Simulation summary

An O atom (bonded to 3 In and 1 Ga; 2.44 Å from the defect) at an O vacancy holding two H (charge 0; as two H on metals; the missing O was bonded to 1 In and 2 Ga; nearest metals Ga at 2.0 Å, Ga at 2.1 Å, In at 2.4 Å, In at 2.9 Å and Ga at 3.6 Å) in amorphous In-Ga oxide (In:Ga = 2:1) was studied in r2SCAN meta-GGA (remark: not checked against measurements; a learned potential made the glass; with the core hole its sign may differ), where its initial-state chemical shift of the O 1s binding energy from its mean in the defect-free film equals 0.10 eV and its ΔE_B(O 1s, initial state) with respect to the same site in the defect-free cell equals 0.16 eV.
Within r2SCAN meta-GGA, an O atom (bonded to 1 In and 2 Zn; 3.14 Å from the defect) at an O vacancy (charge 0; the missing O was bonded to 1 In and 2 Zn; nearest metals Zn at 1.6 Å, Zn at 1.6 Å, In at 1.9 Å, Zn at 3.3 Å and Zn at 3.4 Å) in amorphous In-Zn-O with In:Zn = 1:2 (remark: not checked against measurements; a learned potential made the glass; with the core hole its sign may differ) is found to have an initial-state chemical shift of the O 1s binding energy from its mean in the defect-free film of -0.27 eV and a ΔE_B(O 1s, initial state) with respect to the same site in the defect-free cell of -0.04 eV.
Within r2SCAN meta-GGA, an O atom (bonded to 1 In and 2 Ga; 3.11 Å from the defect) at an O vacancy holding one H (charge +1; as H on metal; the missing O was bonded to 1 In and 2 Ga; nearest metals Ga at 1.9 Å, In at 2.2 Å, Ga at 2.4 Å, Ga at 2.9 Å and Ga at 3.5 Å) in amorphous In-Ga-O with In:Ga = 1:1 (remark: not checked against measurements; a learned potential made the glass; without the cell's charged background, about 0.2 eV higher per unit of positive charge; with the core hole its sign may differ) is found to have an initial-state chemical shift of the O 1s binding energy from its mean in the defect-free film of 0.67 eV and a ΔE_B(O 1s, initial state) with respect to the same site in the defect-free cell of 0.22 eV.
Within r2SCAN meta-GGA, an O atom (bonded to 3 Ga; 3.49 Å from the defect) at interstitial H (charge -1; as a hydroxyl; nearest metals Ga at 2.4 Å, In at 2.8 Å, Ga at 2.9 Å, Ga at 3.1 Å and Ga at 3.4 Å) in amorphous In-Ga-O with In:Ga = 1:2 (remark: not checked against measurements; a learned potential made the glass; metals trap two of the electrons, and in HSE06 such forms are almost never as stable as charge +1; without the cell's charged background, about 0.2 eV higher per unit of positive charge; with the core hole its sign may differ) is found to have an initial-state chemical shift of the O 1s binding energy from its mean in the defect-free film of 0.43 eV and a ΔE_B(O 1s, initial state) with respect to the same site in the defect-free cell of 0.14 eV.
Within r2SCAN meta-GGA, an O atom (neighbours Ga at 1.80 Å (which has 4 O), Ga at 1.84 Å (3 O); 2.34 Å from the defect) at an O vacancy (charge 0; the missing O was bonded to 3 Ga; nearest metals Ga at 1.2 Å, Ga at 1.7 Å, Ga at 2.6 Å, Ga at 3.1 Å and Ga at 3.1 Å) in amorphous Ga-Zn-O with Ga:Zn = 5:1 (remark: not checked against measurements; a learned potential made the glass; includes a lasting rearrangement of the glass; with the core hole its sign may differ) is found to have an initial-state chemical shift of the O 1s binding energy from its mean in the defect-free film of -0.55 eV and a ΔE_B(O 1s, initial state) with respect to the same site in the defect-free cell of -0.62 eV.
An O atom (bonded to 2 In and 2 Zn; 2.79 Å from the defect) at interstitial H (charge -1; as a hydroxyl; nearest metals Zn at 2.4 Å, In at 2.6 Å, In at 2.7 Å, Zn at 2.8 Å and In at 2.9 Å) in amorphous In-Zn-O with In:Zn = 2:1 was studied in r2SCAN meta-GGA (remark: not checked against measurements; a learned potential made the glass; it may ionize in a larger cell; metals trap two of the electrons, and in HSE06 such forms are almost never as stable as charge +1; includes a lasting rearrangement of the glass; without the cell's charged background, about 0.2 eV higher per unit of positive charge; with the core hole its sign may differ), where its initial-state chemical shift of the O 1s binding energy from its mean in the defect-free film equals 0.34 eV and its ΔE_B(O 1s, initial state) with respect to the same site in the defect-free cell equals 0.23 eV.
Within r2SCAN meta-GGA, an O atom (bonded to 2 Ga and 1 Zn; 3.73 Å from the defect) at an O vacancy with one H 2.2 Å away (charge -1; as H on metal; the missing O was bonded to 2 Ga and 1 Zn; the metals nearest to the vacant site are Ga at 1.2 Å, Zn at 1.9 Å, Ga at 2.4 Å, Ga at 2.7 Å and Zn at 3.1 Å) in amorphous Ga-Zn-O with Ga:Zn = 2:1 (remark: not checked against measurements; a learned potential made the glass; metals trap two of the electrons; without the cell's charged background, about 0.2 eV higher per unit of positive charge; with the core hole its sign may differ) is found to have an initial-state chemical shift of the O 1s binding energy from its mean in the defect-free film of -0.05 eV and a ΔE_B(O 1s, initial state) with respect to the same site in the defect-free cell of -0.36 eV.
An O atom (bonded to 3 In and 1 Ga; 2.70 Å from the defect) at an O vacancy with one H 3.5 Å away (charge -1; as H on metal; the missing O was bonded to 1 Ga and 3 Zn; the metals nearest to the vacant site are Zn at 1.5 Å, Ga at 1.7 Å, Zn at 2.0 Å, In at 3.3 Å and Ga at 3.5 Å) in amorphous In-Ga-Zn-O (In:Ga:Zn = 3:2:1) was studied in r2SCAN meta-GGA (remark: not checked against measurements; a learned potential made the glass; metals trap two of the electrons, and in HSE06 such forms are almost never as stable as charge +1; without the cell's charged background, about 0.2 eV higher per unit of positive charge; with the core hole its sign may differ), where its initial-state chemical shift of the O 1s binding energy from its mean in the defect-free film equals 0.02 eV and its ΔE_B(O 1s, initial state) with respect to the same site in the defect-free cell equals -0.27 eV.
Within r2SCAN meta-GGA, an O atom (bonded to 1 Ga and 2 Zn; 3.14 Å from the defect) at an O vacancy holding one H (charge +1; as H on metal; the missing O was bonded to 2 Ga and 1 Zn; nearest metals Ga at 1.8 Å, Zn at 2.0 Å, Ga at 2.8 Å, Zn at 3.3 Å and Ga at 3.5 Å) in amorphous In-Ga-Zn-O (In:Ga:Zn = 1:3:2) (remark: not checked against measurements; a learned potential made the glass; includes a lasting rearrangement of the glass; without the cell's charged background, about 0.2 eV higher per unit of positive charge; with the core hole its sign may differ) is found to have an initial-state chemical shift of the O 1s binding energy from its mean in the defect-free film of -0.48 eV and a ΔE_B(O 1s, initial state) with respect to the same site in the defect-free cell of -0.10 eV.
Within r2SCAN meta-GGA, an O atom (bonded to 1 In and 2 Ga; 3.03 Å from the defect) at an O vacancy holding one H (charge +1; as H on metal; the missing O was bonded to 2 Ga and 1 Zn; nearest metals Ga at 1.7 Å, Zn at 2.1 Å, Ga at 2.4 Å, Zn at 3.5 Å and Zn at 3.6 Å) in amorphous In-Ga-Zn oxide (In:Ga:Zn = 1:1:2) (remark: not checked against measurements; a learned potential made the glass; without the cell's charged background, about 0.2 eV higher per unit of positive charge; with the core hole its sign may differ) is found to have an initial-state chemical shift of the O 1s binding energy from its mean in the defect-free film of 0.53 eV and a ΔE_B(O 1s, initial state) with respect to the same site in the defect-free cell of 0.06 eV.
An O atom (bonded to 2 In and 2 Ga; 3.45 Å from the defect) at interstitial H (charge -1; as a hydroxyl; nearest metals In at 2.5 Å, Ga at 2.7 Å, In at 2.8 Å, In at 2.8 Å and In at 3.1 Å) in amorphous In-Ga-O with In:Ga = 3:1 was studied in r2SCAN meta-GGA (remark: not checked against measurements; a learned potential made the glass; metals trap two of the electrons, and in HSE06 such forms are almost never as stable as charge +1; without the cell's charged background, about 0.2 eV higher per unit of positive charge; with the core hole its sign may differ), where its initial-state chemical shift of the O 1s binding energy from its mean in the defect-free film equals 0.12 eV and its ΔE_B(O 1s, initial state) with respect to the same site in the defect-free cell equals -0.03 eV.
An O atom (bonded to 2 In and 1 Ga; 2.99 Å from the defect) at an O vacancy (charge +2; the missing O was bonded to 1 In and 2 Ga; nearest metals Ga at 2.0 Å, In at 2.1 Å, In at 2.8 Å, Ga at 3.0 Å and Ga at 3.1 Å) in amorphous InGaZnO4 cooled from the melt at 270 K/ps was studied in r2SCAN meta-GGA (remark: not checked against measurements; a learned potential made the glass; without the cell's charged background, about 0.2 eV higher per unit of positive charge; with the core hole its sign may differ), where its initial-state chemical shift of the O 1s binding energy from its mean in the defect-free film equals 0.09 eV and its ΔE_B(O 1s, initial state) with respect to the same site in the defect-free cell equals 0.12 eV.
An O atom (bonded to 1 In and 2 Ga; 3.21 Å from the defect) at interstitial H (charge -1; as a hydroxyl; nearest metals Ga at 2.5 Å, In at 2.7 Å, Ga at 2.9 Å, In at 2.9 Å and Ga at 3.1 Å) in amorphous In-Ga-Zn-O (In:Ga:Zn = 2:3:1) was studied in r2SCAN meta-GGA (remark: not checked against measurements; a learned potential made the glass; metals trap two of the electrons, and in HSE06 such forms are almost never as stable as charge +1; without the cell's charged background, about 0.2 eV higher per unit of positive charge; with the core hole its sign may differ), where its initial-state chemical shift of the O 1s binding energy from its mean in the defect-free film equals -0.13 eV and its ΔE_B(O 1s, initial state) with respect to the same site in the defect-free cell equals -0.12 eV.
Within r2SCAN meta-GGA, an O atom (bonded to 4 Zn; 3.08 Å from the defect) at an O vacancy with one H 2.6 Å away (charge -1; as H on metal; the missing O was bonded to 1 Ga and 2 Zn; the metals nearest to the vacant site are Zn at 1.4 Å, Zn at 1.5 Å, Zn at 1.8 Å, Ga at 2.5 Å and Zn at 2.9 Å) in amorphous Ga-Zn-O with Ga:Zn = 1:5 (remark: not checked against measurements; a learned potential made the glass; it may ionize in a larger cell; metals trap two of the electrons, and in HSE06 such forms are almost never as stable as charge +1; without the cell's charged background, about 0.2 eV higher per unit of positive charge; with the core hole its sign may differ) is found to have an initial-state chemical shift of the O 1s binding energy from its mean in the defect-free film of 0.08 eV and a ΔE_B(O 1s, initial state) with respect to the same site in the defect-free cell of -0.11 eV.
An O atom (bonded to 1 In and 2 Ga; 3.51 Å from the defect) at interstitial H (charge +1; as a hydroxyl; nearest metals Zn at 2.4 Å, In at 2.7 Å, In at 2.8 Å, Zn at 2.9 Å and Ga at 3.2 Å) in amorphous In-Ga-Zn-O (In:Ga:Zn = 1:4:1) was studied in r2SCAN meta-GGA (remark: not checked against measurements; a learned potential made the glass; without the cell's charged background, about 0.2 eV higher per unit of positive charge; with the core hole its sign may differ), where its initial-state chemical shift of the O 1s binding energy from its mean in the defect-free film equals 0.09 eV and its ΔE_B(O 1s, initial state) with respect to the same site in the defect-free cell equals 0.23 eV.
An O atom (bonded to 3 In; 3.25 Å from the defect) at interstitial H (charge +1; as a hydroxyl; nearest metals In at 2.6 Å, In at 2.8 Å, In at 2.9 Å, In at 2.9 Å and In at 3.1 Å) in amorphous In-Zn-O with In:Zn = 5:1 was studied in r2SCAN meta-GGA (remark: not checked against measurements; a learned potential made the glass; without the cell's charged background, about 0.2 eV higher per unit of positive charge; with the core hole its sign may differ), where its initial-state chemical shift of the O 1s binding energy from its mean in the defect-free film equals -0.37 eV and its ΔE_B(O 1s, initial state) with respect to the same site in the defect-free cell equals -0.05 eV.